Computed values

amorphous indium gallium zinc oxide with an atomic ratio of In:Ga:Zn = 3:1:2, O atom (bonded to 2 In and 1 Zn; to 1 In, 1 Ga and 1 Zn without the defect; 2.95 Å from the defect) at an O vacancy holding two H (charge +2; as one H on metal and a hydroxyl; the missing O was bonded to 4 In; nearest metals In at 2.0 Å, In at 2.2 Å, In at 2.3 Å, In at 2.5 Å and Ga at 3.5 Å)
functional: HSE06 on r²SCAN geometries
remark: such values missed their lab check; a learned potential made the glass; includes a lasting rearrangement of the glass
C_Q(¹⁷O): 3.19 MHz

amorphous InGaZnO4, O atom (bonded to 2 In and 1 Ga; 3.01 Å from the defect) at an O vacancy holding one H (charge +1; as H on metal; the missing O was bonded to 3 In and 1 Ga; nearest metals In at 2.2 Å, Ga at 2.3 Å, In at 2.3 Å, In at 2.7 Å and Ga at 3.6 Å)
functional: r²SCAN
remark: such values missed their lab check; a learned potential made the glass
C_Q(¹⁷O): 3.90 MHz
EFG tensor asymmetry: 0.37

amorphous indium gallium zinc oxide with an atomic ratio of In:Ga:Zn = 4:2:3, O atom (bonded to 3 In and 1 Ga at 1.92 to 2.24 Å), defect-free, quenched sample 3
functional: r²SCAN with semicore states
remark: such values missed their lab check; a learned potential made the glass
C_Q(¹⁷O): 1.68 MHz

amorphous indium gallium zinc oxide with an atomic ratio of In:Ga:Zn = 3:1:1, O atom (bonded to 3 In and 1 Ga at 1.86 to 2.57 Å), defect-free, quenched sample 4
functional: r²SCAN with semicore states
remark: such values missed their lab check; a learned potential made the glass
C_Q(¹⁷O): 2.95 MHz

amorphous In-Ga-Zn oxide (In:Ga:Zn = 2:1:1), O atom (neighbours Ga at 1.83 Å (which has 4 O), Zn at 1.92 Å (4 O), Zn at 1.98 Å (3 O); 2.83 Å from the defect) at interstitial H (charge -1; as H on metal; nearest metals Zn at 1.6 Å, In at 2.0 Å, In at 2.4 Å, Zn at 2.8 Å and Ga at 3.7 Å)
functional: LAK on r²SCAN geometries
remark: such values missed their lab check; a learned potential made the glass; usually not the lowest form at this charge; includes a lasting rearrangement of the glass
C_Q(¹⁷O): 5.18 MHz
EFG tensor asymmetry: 0.74

In-Zn-O in the amorphous phase (In:Zn at. ratio 5:1), O atom (bonded to 4 In at 2.08 to 2.27 Å), defect-free, quenched sample 2
functional: HSE06 on r²SCAN geometries
remark: such values missed their lab check; a learned potential made the glass
C_Q(¹⁷O): 2.52 MHz

amorphous In-Zn oxide (In:Zn = 1:3), O atom (bonded to 1 In and 3 Zn; 3.59 Å from the defect) at interstitial H (charge -1; as H on metal; nearest metals Zn at 1.7 Å, Zn at 1.7 Å, Zn at 2.6 Å, In at 3.0 Å and Zn at 3.1 Å)
functional: LAK on r²SCAN geometries
remark: such values missed their lab check; a learned potential made the glass; usually not the lowest form at this charge; includes a lasting rearrangement of the glass
C_Q(¹⁷O): -2.87 MHz

amorphous indium gallium zinc oxide with an atomic ratio of In:Ga:Zn = 10:1:1, O atom (bonded to 4 In; to 3 In without the defect; 2.57 Å from the defect) at interstitial H (charge -1; as H on metal; nearest metals In at 1.9 Å, In at 2.3 Å, In at 2.9 Å, Ga at 3.1 Å and Ga at 3.4 Å)
functional: LAK on r²SCAN geometries
remark: such values missed their lab check; a learned potential made the glass; usually not the lowest form at this charge; the sign means little, as η is near 1
C_Q(¹⁷O): 1.22 MHz

amorphous indium gallium zinc oxide with an atomic ratio of In:Ga:Zn = 5:1:6, O atom (bonded to 3 Zn; 2.62 Å from the defect) at an O vacancy holding one H (charge +1; as H on metal; the missing O was bonded to 2 In and 2 Zn; nearest metals Zn at 2.0 Å, In at 2.2 Å, Zn at 2.2 Å, In at 2.3 Å and Ga at 3.7 Å)
functional: LAK on r²SCAN geometries
remark: such values missed their lab check; a learned potential made the glass
C_Q(¹⁷O): -3.00 MHz

Ga-Zn-O in the amorphous phase (Ga:Zn at. ratio 2:1), O atom (bonded to 2 Ga and 1 Zn at 1.84 to 1.90 Å), defect-free, quenched sample 2
functional: HSE06 on r²SCAN geometries
remark: such values missed their lab check; a learned potential made the glass
C_Q(¹⁷O): 5.54 MHz

In-Ga-O in the amorphous phase (In:Ga at. ratio 1:2), O atom (bonded to 2 In and 1 Ga at 1.89 to 2.15 Å), defect-free, quenched sample 1
functional: r²SCAN
remark: such values missed their lab check; a learned potential made the glass
C_Q(¹⁷O): 4.90 MHz
EFG tensor asymmetry: 0.76

amorphous indium gallium zinc oxide with an atomic ratio of In:Ga:Zn = 1:3:2, O atom (bonded to 1 In and 2 Ga; 2.67 Å from the defect) at an O vacancy holding one H (charge +1; as H on metal; the missing O was bonded to 1 In and 3 Ga; nearest metals Ga at 1.6 Å, Ga at 2.3 Å, In at 2.4 Å, Ga at 2.5 Å and Ga at 3.1 Å)
functional: r²SCAN
remark: such values missed their lab check; a learned potential made the glass
C_Q(¹⁷O): 5.13 MHz
EFG tensor asymmetry: 0.18